First-principles data

1. monoclinic ZrO2, strontium-nitrogen pair (Sr_{Zr}–N_{O}), charge +2, spin 1/2, on the O site with 3 Zr at a mean 2.09 Å, about C1 symmetry, nucleus: O with 4 Zr at 2.13 to 2.28 Å, 2.55 Å from the atom with the most spin: PBEsol on HSE06 geometries isotropic ¹⁷O hyperfine constant A_iso -9.04 MHz, ¹⁷O anisotropic hfi parameter (A∥ − a)/2 -3.65 MHz, ¹⁷O quadrupole coupling constant -1.06 MHz, integrated spin magnetization in the atom's Voronoi volume 0.023 electrons